GGA-PBEsol run on Mg₆TiO₈ (Fm-3m, No. 225), Ga substituting for Mg, with 16.7% gallium (remark: doubtful) finished: net μ_spin per cell = 0.200 μB, maximum local spin moment = 0.136 μB
GGA-PBEsol run on Cd₃SSe₂ (P3m1, No. 156), In substituting for Cd (site 3 of 6), site fraction 1/18 (remark: doubtful) finished: net μ_spin per cell = 0.341 μB, maximum local spin moment = 0.022 μB
r²SCAN run on Li4SrAs2 (R-3m), Si substituting for As, 1 in 14 (remark: doubtful) finished: net μ_spin per cell = 0.219 μB, maximum local spin moment = 0.053 μB
r2SCAN+rVV10 run on Y7FeI12 (R-3), Zr substituting for Y (6-fold site), 1 in 14 finished: net μ_spin per cell = 1 μB, maximum local spin moment = 1.293 μB
r2SCAN+rVV10 run on Mg2ZnSn5O8 (Pmm2), In substituting for Mg (site 2 of 2), 1 in 4 (remark: doubtful) finished: net μ_spin per cell = 0.000 μB, maximum local spin moment = 0.000 μB
LDA run on Cr₉Li₂Si₁₆ (P1, No. 1), pair in the close arrangement (remark: doubtful: the moment doesn't fit the electron count, so bands are partly filled on this k-mesh) finished: net μ_spin per cell = 2.405 μB, maximum local spin moment = 0.476 μB
GGA-PBEsol run on La₂ZnPtO₆ (C2/m, No. 12), Al substituting for Zn, site fraction 1/4 (remark: doubtful: the moment doesn't fit the electron count, so bands are partly filled on this k-mesh) finished: net μ_spin per cell = 0.774 μB, maximum local spin moment = 0.196 μB
LDA run on epsilon-indium monoselenide, Rh substituting for Se (site 1 of 2), site fraction 1/16 (remark: doubtful) finished: net μ_spin per cell = 0.145 μB, maximum local spin moment = 0.013 μB
r²SCAN run on Na3Mn2SbO6 (C2/m), Pb substituting for Mn, 1 in 6 finished: net μ_spin per cell = 5 μB, maximum local spin moment = 4.396 μB
TASK run on Ba₂IrO₄ (P4/mmm, No. 123), N substituting for O, site fraction 1/16 (remark: not the ground state) finished: net μ_spin per cell = 8.988 μB, maximum local spin moment = 1.747 μB
r2SCAN+rVV10 run on Rb₄Zn₂PbSn (Amm2, No. 38), neutral Sn vacancy, 32-atom host supercell (remark: doubtful: the moment doesn't fit the electron count, so bands are partly filled on this k-mesh) finished: net μ_spin per cell = 1.264 μB, maximum local spin moment = 0.049 μB
r2SCAN+rVV10 run on Sr₃CoRuO₆ (R-3c, No. 167), Ta substituting for Ru, site fraction 1/4 finished: net μ_spin per cell = 17 μB, maximum local spin moment = 2.594 μB